Calculated properties

We ran PBEsol on the band of the bend of OH bonded to Si (mixed with the Si-O stretch of OH bonded to Si; motion of the slab's own bonds; one mode per cell) at the reacting site before the step O-SiMe3* + SiH2(NEt2)2 → O-SiH2(NEt2)* + SiMe3(NEt2) (earlier: SiMe3(NMe2) binds at O-H and loses NMe2 as HNMe2) on hydroxylated (101) face of α-cristobalite SiO2 with 4.9 OH nm⁻² present as single silanols (1.6 nm² surface cell) (remark: not checked against measurements) and found that its infrared intensity (per cell, field normal to the surface) is 5.2 km/mol.
We ran r2SCAN ΔSCF on r2SCAN+rVV10 geometries on an N atom (bonded to 2 C and Hf, and to Si of the surface) of intact adsorbed Hf(NMe2)4 on (2×1)-reconstructed Si0.5Ge0.5(100) with each dimer atom capped by a single Cl (θ = 0.82 nm⁻²) (remark: its lab check passed, but had no case like this; one random arrangement of the alloy; at best metastable, as a reacted form is lower) and found that its core-level N 1s binding energy (from the vacuum level of the adsorbate-free surface, calibrated to one measured line) is 404.66 eV.
We ran RPBE on rescaled rev-vdW-DF2 geometries on niobium incorporated at one Si lattice site 4.2 Å beneath the TaSi2(10-12) surface (Si-terminated) (remark: the same calculation in rev-vdW-DF2 missed its lab check on pure metals) and found that its substitution energy (Nb taken from solid Nb, Si returned to solid Si) is 1.80 eV.
We ran r2SCAN with half a core hole on an O atom (neighbours Ga at 1.79 Å (which has 4 O), Ga at 1.95 Å (5 O), Zn at 1.97 Å (4 O)) in a-In–Ga–Zn–O with cation ratio In:Ga:Zn = 1:4:1 (pristine, quenched model 6, 1 eV broadening, energies calibrated against the measured ZnO peak) (remark: not checked against measurements; a learned potential made the glass) and found that its peak cross-section of the O K-edge absorption (1st of 4 peaks) is 1.06 Mb, its peak cross-section of the O K-edge absorption (2nd of 4 peaks) is 0.82 Mb, its peak cross-section of the O K-edge absorption (3rd of 4 peaks) is 0.85 Mb and its peak cross-section of the O K-edge absorption (4th of 4 peaks) is 0.85 Mb.
We ran PBEsol ΔSCF on r2SCAN+rVV10 geometries on a C atom (in CH3; bonded to 3 H, and to Pt of the surface) of the adsorbed product of the step GaMe3 → GaMe2* + Me* on bare Pt(111) slab (θ = 0.94 nm⁻²) (remark: not checked against measurements; the program warned about the relaxation's electronic state; the product may have lower forms) and found that its core-level C 1s binding-energy shift (relative to C bonded to 3 H and Ga in gaseous GaMe3, after adding the adsorbate-free surface's work function) is -0.84 eV.
When the point defect N_Ga in GaN (charge -2, spin 1, about C1 symmetry, nucleus: Ga with 4 N at 1.91 to 1.94 Å, 2.72 Å from the atom with the most spin) is calculated with HSE06 (remark: the state is in doubt; the ground state is unsure; the isotropic part lacks core polarization), the isotropic ⁶⁹Ga hyperfine coupling a is 136 MHz and the axial ⁶⁹Ga hyperfine coupling b (A∥ = a + 2b) is 10.8 MHz.
When the gas-phase ligand exchange SiHCl(CH3)2 + AlH3 → SiH2ClCH3 + AlH2(CH3) is calculated with ωB97M-V//ωB97X-D3(BJ) (remark: not checked against measurements), the reaction enthalpy at 298 K is 8.5 kJ/mol, the Gibbs energy of reaction at 100 °C and 1 bar is -0.9 kJ/mol, the Gibbs energy of reaction at 200 °C and 1 bar is -3.1 kJ/mol, the Gibbs energy of reaction at 300 °C and 1 bar is -5.1 kJ/mol and the Gibbs energy of reaction at 400 °C and 1 bar is -7.1 kJ/mol.
We ran r2SCAN on a Zn atom (bonded to 4 O; 3.91 Å from the defect) at an O vacancy holding two H (charge +2; as one H on metal and a hydroxyl; the missing O was bonded to 3 In; nearest metals In at 2.0 Å, In at 2.3 Å, In at 2.7 Å, Zn at 2.8 Å and In at 3.5 Å) in amorphous In-Zn oxide (In:Zn = 5:1) (remark: such values missed their lab check; a learned potential made the glass) and found that its quadrupole coupling C_Q of ⁶⁷Zn is 19.3 MHz and its field-gradient asymmetry η is 0.42.